[optB88-vdW//rev-vdW-DF2] the reaction Ru(EtCp)(dmpd)* → Ru(dmpd)* + (EtCp)* on Ru(0001) precovered with 7.5 NH per nm², 1.59 nm² cell, dmpd: 2,4-dimethylpentadienyl (remark: the same calculation in rev-vdW-DF2 missed its lab check on clean surfaces' barriers; the layer has a lower arrangement that the search missed; DFT didn't follow the whole path): forward activation barrier from the adsorbed reactant = 1.63 eV, apparent activation energy relative to the gas-phase reactant = 0.56 eV
[rev-vdW-DF2] CH3OH* dissociation into CH3* and OH* on Cl-precovered Mo(321) (7.2 Cl/nm²), in-plane cell area 1.11 nm² (remark: this method missed its lab check on clean surfaces' barriers): forward activation barrier from the adsorbed reactant = 0.97 eV, reverse barrier height, Eb,rev, from products at infinite separation on the surface = 2.47 eV, ΔETS relative to the clean surface (gas-phase reference for both) = 0.25 eV
[r²SCAN+rVV10//rev-vdW-DF2] the reaction CH3OH* → CH2OH* + H* on Rh(111) precovered with 3.0 PF3 per nm², 1.01 nm² cell (remark: the same calculation in rev-vdW-DF2 missed its lab check on clean surfaces' barriers; the slab's lower magnetic state isn't used): forward activation barrier from the adsorbed reactant = 0.64 eV, reverse barrier height, Eb,rev, from products at infinite separation on the surface = 0.84 eV, ΔETS relative to the clean surface (gas-phase reference for both) = -0.13 eV